Simulation summary

- NEt3 adsorbed on amorphous SiO2 with 2.1 OSiMe3 and 2.1 OH per nm², coverage 0.69 per nm², intact: ωB97M-V//r2SCAN+rVV10 (remark: not checked against measurements; one small patch, and a learned potential made the glass; the surface is metastable, as it has a lower form) ΔE_ads (negative means binding) -0.63 eV
- acetone adsorbed on bare α-Al2O3(0001), non-dissociative adsorption, θ = 0.73 nm⁻²: RPBE-D3//r2SCAN+rVV10 ΔE_ads (negative means binding) -1.48 eV
- HCl/MoSi2(112) adsorption system (tetragonal phase, Si-terminated, 7.3 Si/nm² preadsorbed), simulation cell of 1.24 nm² in the surface plane: r2SCAN+rVV10//rev-vdW-DF2 (remark: the same calculation in rev-vdW-DF2 missed its lab check on clean surfaces; the search may have missed a lower arrangement of the layer) binding energy to the surface (negative if bound) -0.42 eV, E_ads − E_ads(clean surface), positive if weaker -0.13 eV
- CO adsorbed on Ru(0001) with an N precoverage of 3.9 nm⁻², simulation cell of 1.02 nm² in the surface plane: rev-vdW-DF2 (remark: this method missed its lab check on clean surfaces; the search may have missed a lower arrangement of the layer) binding energy to the surface (negative if bound) -1.88 eV, E_ads − E_ads(clean surface), positive if weaker 0.14 eV
- HBr adsorbed on aminated monoclinic HfO2(001), with 3.8 bridging NH2 and 3.8 bridging OH per nm², coverage 0.95 per nm², intact: RPBE-D3//r2SCAN+rVV10 (remark: not checked against measurements; the surface is metastable, as it has a lower form; at best metastable, as a reacted form is lower in r2SCAN+rVV10) ΔE_ads (negative means binding) -0.29 eV
- RuO4 adsorbate on a bare m-ZrO2(-111) slab, non-dissociative adsorption, θ = 0.75 nm⁻²: rev-vdW-DF2//r2SCAN+rVV10 (remark: not checked against measurements) ΔE_ads (negative means binding) -1.01 eV
- Sc(N(CH3)2)3 adsorbed on Sc/Si-terminated ScSi(010) (axes c < a < b): RPBE//rev-vdW-DF2 (remark: the same calculation in rev-vdW-DF2 missed its lab check; the program warned about an electronic state) binding energy to the surface (negative if bound) -1.70 eV, energy of formation from Sc(s), CH4(g), NH3(g) and H2(g) 4.23 eV
- AlCl2I adsorbed on the Al-terminated (110) surface of γ-TiAl: rev-vdW-DF2 (remark: this method missed its lab check; some starts fell apart, so it may be short-lived) binding energy to the surface (negative if bound) -2.12 eV, energy of formation from Al(s), HCl(g), HI(g) and H2(g) -5.01 eV
- HCl adsorbed on bare Rh(111), coverage 1.01 per nm², intact: rev-vdW-DF2 (remark: the same calculation in r2SCAN+rVV10 missed its lab check; at best metastable, as a reacted form is lower in r2SCAN+rVV10) ΔE_ads (negative means binding) -0.33 eV
- MoBr3 adsorbed on Mo(110) with an N precoverage of 8.0 nm⁻², simulation cell of 1.12 nm² in the surface plane: r2SCAN+rVV10//rev-vdW-DF2 (remark: the same calculation in rev-vdW-DF2 missed its lab check on clean surfaces; an adsorbed state may be short-lived) binding energy to the surface (negative if bound) -4.05 eV
- Hf(OMe)4 adsorbed on bare TiN(100), non-dissociative adsorption, θ = 0.86 nm⁻²: rev-vdW-DF2 (remark: the same calculation in r2SCAN+rVV10 missed its lab check; counts from the monomer, though the vapour can be largely dimers) ΔE_ads (negative means binding) -3.23 eV
- HCl adsorbed on Si(100)-(2×1), with one OH and one H on each dimer, and every OH on the same side of the row, coverage 0.85 per nm², intact: r2SCAN+rVV10 (remark: not checked against measurements) ΔE_ads (negative means binding) -0.53 eV
- Si2H6 adsorbed on the Br-precovered Si-terminated C54-TiSi2(111) surface (8.8 Br/nm²), simulation cell of 1.36 nm² in the surface plane: RPBE//rev-vdW-DF2 (remark: the same calculation in rev-vdW-DF2 missed its lab check on clean surfaces; the surface itself rearranges; the layer has a lower arrangement that the search missed; may include a further rebuilding of the surface; the layer is metastable) binding energy to the surface (negative if bound) 0.16 eV
- SiH4 on a free-standing MoS2 monolayer, non-dissociative adsorption, θ = 0.72 nm⁻²: RPA+rSE@PBEsol//r2SCAN+rVV10 (remark: not checked against measurements) ΔE_ads (negative means binding) -0.18 eV
- SiH3N(C(CH3)(NCH3))(CH3) adsorbed on Ru/Si-terminated CsCl-type RuSi(110): rev-vdW-DF2 (remark: this method missed its lab check; some starts fell apart, so it may be short-lived) binding energy to the surface (negative if bound) -2.29 eV, formation energy (gas-phase reference states: CH4, NH3, SiH4, H2) 1.98 eV